First-principles data

SrGaN in P4/nmm, -1% uniaxial strain along [100] | DFT-PBEsol (remark: without LO-TO splitting) | highest-frequency Γ mode without LO–TO splitting: 679 cm⁻¹
cubic InNdNi4 in F-43m, cubic | SevenNet-0 (machine-learned potential) | V/N: 15.2 A^3/atom
Au2HgPbTe4 in I-42m, on the lattice of Au2HgGeTe4 | r2SCAN+SOC | DOS within ~0.2 eV of EF: 0.258 states/eV per atom
cubic Be3Se4Zn in P-43m, cubic, at 5 GPa | LAK | V/N: 18.0 A^3/atom
As4SO3 in P1 | r2SCAN+D3(BJ) | V/N: 18.7 A^3/atom
monoclinic AlCa3Ga2NbO14Si2 in C2, monoclinic, uniaxial strain ε = +0.5% along [100] | r2SCAN+D3(BJ)-ATM | average high-frequency dielectric constant: 3.286 | directionally averaged long-wavelength refractive index: 1.813
cubic Mg6Te8Zr in Fm-3m, cubic | DFT-PBEsol | Hill shear modulus: 26.54 GPa | Hill Young's modulus EH: 65.95 GPa | C11: 84.44 GPa | C12: 21.83 GPa | C44: 23.76 GPa
trigonal Au2Ga2SrY in P-3m1, trigonal | DFT (r2SCAN) | density ρ: 8.576 g/cm^3 | average nearest-neighbour interatomic distance: 2.848 angstrom | unit-cell parameter a: 4.579 angstrom | c lattice constant: 7.568 angstrom | average distance from the Ga site to its 3 nearest neighbors: 2.644 angstrom
rhombohedral Cd2Mg4S5Se in R3m, rhombohedral | DFT-PBEsol | formation energy: -1.13 eV atom⁻¹
Ba2ScVO6 in Fm-3m | DFT-PBEsol | electron band mass: 0.83 m_e
monoclinic GeO6SiSr2 in P21, monoclinic, lattice fixed to that of Ba2SiGeO6 | DFT-PBEsol (remark: doubtful) | average nearest-neighbour interatomic distance: 1.843 angstrom
orthorhombic CNVW3 in Imm2, orthorhombic | MACE-MPA-0 (machine-learned potential) | formation energy: -0.15 eV atom⁻¹